Simulation summary

[GGA-PBE] trigonal Cs3Cl2Br (P-3m1): energy of formation = -1.9 eV per atom
[PBE+D2] MoN (I4/mmm) (remark: doubtful: it includes the strain energy of another functional's geometry): energy of formation = -0.3 eV per atom [observed: MoN (phase not stated): formation enthalpy = -17 kcal/mol]
[rev-vdW-DF2] InBP2 (P-6m2): energy of formation = 1.0 eV per atom
[DFT-LDA] orthorhombic TiTaSi4 (Pmma): energy of formation = -0.5 eV per atom
[DFT-LDA] tetragonal CuZnO2 (P-4m2): energy of formation = -1.1 eV per atom
[DFT-LDA] trigonal Ge2SbInS5 (P3m1): energy of formation = -0.4 eV per atom
[WC] trigonal ordered In0.75Ga0.25N (P3m1): energy of formation = -0.1 eV per atom
[GGA-PBEsol] tetragonal HfGe3O8 (I4/mmm) (remark: doubtful: it includes the strain energy of another functional's geometry): energy of formation = -1.7 eV per atom